DFT results

At the r²SCAN level, an O atom (bonded to 1 Ga and 2 Zn; to 1 In, 1 Ga and 1 Zn without the defect; 1.90 Å from the defect) at interstitial H (charge -1; as a hydroxyl; nearest metals Ga at 2.4 Å, Zn at 2.6 Å, In at 2.8 Å, Ga at 3.1 Å and Zn at 3.3 Å) in amorphous InGaZnO4 (remark: not checked against measurements; a learned potential made the glass; metals trap two of the electrons, and in HSE06 such forms are almost never as stable as charge +1; includes a lasting rearrangement of the glass; without the cell's charged background, about 0.2 eV higher per unit of positive charge; with the core hole its sign may differ) shows an initial-state O 1s core-level binding energy shift relative to the O average in the defect-free film of 0.29 eV and an initial-state ΔBE(O 1s) vs. the same atom without the defect of 0.23 eV. According to r²SCAN, an O atom (bonded to 2 In, 1 Ga and 1 Zn; 2.71 Å from the defect) at interstitial H (charge -1; as H on metal; nearest metals In at 2.0 Å, In at 2.0 Å, In at 2.3 Å, Zn at 3.0 Å and Zn at 3.0 Å) in amorphous In-Ga-Zn oxide (In:Ga:Zn = 4:2:3) (remark: not checked against measurements; a learned potential made the glass; usually not the lowest form at this charge; includes a lasting rearrangement of the glass; without the cell's charged background, about 0.2 eV higher per unit of positive charge; with the core hole its sign may differ) has an initial-state O 1s core-level binding energy shift relative to the O average in the defect-free film of 0.15 eV and an initial-state ΔBE(O 1s) vs. the same atom without the defect of -0.04 eV. According to r²SCAN, an O atom (bonded to 2 In and 1 Zn; 3.56 Å from the defect) at an O vacancy holding two H (charge 0; as two H on metals; the missing O was bonded to 2 In and 1 Ga; nearest metals In at 1.8 Å, Ga at 1.8 Å, In at 2.3 Å, Ga at 3.1 Å and Ga at 3.2 Å) in amorphous InGaZnO_x (In/Ga/Zn molar ratio 1/3/2) (remark: not checked against measurements; a learned potential made the glass; with the core hole its sign may differ) has an initial-state O 1s core-level binding energy shift relative to the O average in the defect-free film of -0.15 eV and an initial-state ΔBE(O 1s) vs. the same atom without the defect of 0.14 eV. According to r²SCAN, an O atom (bonded to 3 Ga; 3.85 Å from the defect) at an O vacancy (charge 0; the missing O was bonded to 4 Ga; nearest metals Ga at 1.4 Å, Ga at 2.0 Å, Ga at 2.1 Å, Ga at 2.2 Å and Ga at 3.4 Å) in amorphous Ga2O3 (remark: not checked against measurements; a learned potential made the glass; with the core hole its sign may differ) has an initial-state O 1s core-level binding energy shift relative to the O average in the defect-free film of 0.65 eV and an initial-state ΔBE(O 1s) vs. the same atom without the defect of 0.13 eV. According to r²SCAN, an O atom (bonded to 2 In and 2 Zn; 2.99 Å from the defect) at an O vacancy holding one H (charge -1; as H on metal; the missing O was bonded to 3 In; nearest metals In at 2.1 Å, In at 2.1 Å, In at 2.3 Å, In at 3.5 Å and Zn at 3.5 Å) in a-In-Zn-O (cation ratio In:Zn = 1:5) (remark: not checked against measurements; a learned potential made the glass; it may ionize in a larger cell; metals trap two of the electrons, and in HSE06 such forms are almost never as stable as charge +1; without the cell's charged background, about 0.2 eV higher per unit of positive charge; with the core hole its sign may differ) has an initial-state O 1s core-level binding energy shift relative to the O average in the defect-free film of 0.40 eV and an initial-state ΔBE(O 1s) vs. the same atom without the defect of 0.02 eV. According to r²SCAN, an O atom (bonded to 2 In and 1 Ga; 3.47 Å from the defect) at an O vacancy holding one H (charge +1; as H on metal; the missing O was bonded to 1 In and 2 Ga; nearest metals Ga at 1.8 Å, Ga at 2.2 Å, In at 2.3 Å, In at 3.2 Å and Ga at 3.2 Å) in a-In-Ga-O (cation ratio In:Ga = 3:1) (remark: not checked against measurements; a learned potential made the glass; without the cell's charged background, about 0.2 eV higher per unit of positive charge; with the core hole its sign may differ) has an initial-state O 1s core-level binding energy shift relative to the O average in the defect-free film of -0.07 eV and an initial-state ΔBE(O 1s) vs. the same atom without the defect of 0.02 eV. At the r²SCAN level, an O atom (neighbours Zn at 1.95 Å (which has 4 O), Zn at 1.98 Å (4 O), Zn at 2.09 Å (3 O), Zn at 2.09 Å (5 O); 2.67 Å from the defect) at interstitial H (charge -1; as H on metal; nearest metals Zn at 1.7 Å, Zn at 1.8 Å, Zn at 1.9 Å, Ga at 3.1 Å and Ga at 3.5 Å) in amorphous Ga-Zn oxide (Ga:Zn = 2:1) (remark: not checked against measurements; a learned potential made the glass; usually not the lowest form at this charge; includes a lasting rearrangement of the glass; without the cell's charged background, about 0.2 eV higher per unit of positive charge; with the core hole its sign may differ) shows an initial-state O 1s core-level binding energy shift relative to the O average in the defect-free film of -0.67 eV and an initial-state ΔBE(O 1s) vs. the same atom without the defect of 0.56 eV. At the r²SCAN level, an O atom (neighbours Zn at 1.99 Å (which has 4 O), Zn at 2.01 Å (4 O), Zn at 2.11 Å (4 O), In at 2.18 Å (6 O)) in amorphous In-Ga-Zn oxide (In:Ga:Zn = 1:1:4) (defect-free, quenched sample 4) (remark: not checked against measurements; a learned potential made the glass) shows an initial-state O 1s core-level binding energy shift relative to the O average in the defect-free film of 0.19 eV. At the r²SCAN level, an O atom (neighbours In at 2.06 Å (which has 6 O), In at 2.08 Å (5 O), In at 2.09 Å (5 O), In at 2.46 Å (6 O); 3.97 Å from the defect) at interstitial H (charge -1; as H on metal; nearest metals In at 1.8 Å, In at 2.1 Å, Zn at 2.3 Å, In at 3.2 Å and In at 3.3 Å) in amorphous InGaZnO_x (In/Ga/Zn molar ratio 5/1/3) (remark: not checked against measurements; a learned potential made the glass; usually not the lowest form at this charge; includes a lasting rearrangement of the glass; without the cell's charged background, about 0.2 eV higher per unit of positive charge; with the core hole its sign may differ) shows an initial-state O 1s core-level binding energy shift relative to the O average in the defect-free film of -0.33 eV and an initial-state ΔBE(O 1s) vs. the same atom without the defect of 0.57 eV.